Q: What does DFT-r2SCAN give for Mo substituting for Zr in ZrSiO4 [I41/amd] (1 in 6)?
A: The substitution energy is 7.5 eV.

Q: What does MS-B86bl give for Nb substituting for Ta in HfTaSe [P4/nmm] (1 in 8) (remark: doubtful: it includes the strain energy of another functional's geometry)?
A: The substitution energy is -0.1 eV.